Simulation summary

BaMgAu$_2$Sn in No. 119 was studied in PBEsol, where its lowest optical phonon at the zone centre (negative if imaginary) equals 54.91 cm⁻¹.
rutile germania (uniaxial [110] strain of +0.8%) was studied in HSE06, where its calculated smallest direct gap equals 3.641 eV. Experimentally, unstrained GeO2 (rutile, P42/mnm) has a band gap of 4.68 eV.